Simulation summary

Q: What does r2SCAN give for MgHgSe2 (P-4m2) (+2.4% biaxial strain in the (001) plane)?
A: The E(ε) − E(0) is 3.995 meV/atom and the mean in-plane normal stress in the tension-positive convention is 0.950 GPa.

Task: estimate the r²SCAN+rVV10 result for rhombohedral graphite (C) (R-3m) (at 1 GPa).
Answer: volume change -2.107 %

Q: What does HSE06 give for cubic ScPtPdIn (F-43m) (-3.6% (111) biaxial strain, out-of-plane dimension fixed) (remark: without LO-TO splitting)?
A: The highest Γ-point phonon frequency is 258 cm-1.

Task: estimate the HSE06 result for tetragonal WRu4Al3 (I4/mmm) (uniaxial [100] strain of -2.25%, laterally clamped).
Answer: density of states N(E) averaged over approximately EF ± 0.2 eV 0.199 states/eV per atom and uniaxial stress (tension positive) -11.20 GPa

Task: estimate the GW (G0W0 from PBEsol) result for tetragonal ordered Ba0.25Sr0.75S (P4/mmm).
Answer: calculated bandgap energy 3.68 eV

Task: estimate the r²SCAN+rVV10 result for tetragonal Na2TaSBr5 (I4mm) (remark: doubtful).
Answer: electron effective mass m* 0.98 m_e

Q: What does r2SCAN give for trigonal MgBe5S2Te4 (P3m1) (under uniaxial strain of -1.5% in the [0001] direction)?
A: The E(ε) − E(0) is 1.986 meV/atom and the uniaxial stress (tension positive) is -2.001 GPa.

Q: What does WC give for tetragonal TiIrRh2 (P4/mmm)?
A: The density of states N(E) averaged over approximately EF ± 0.4 eV is 0.848 states/eV per atom.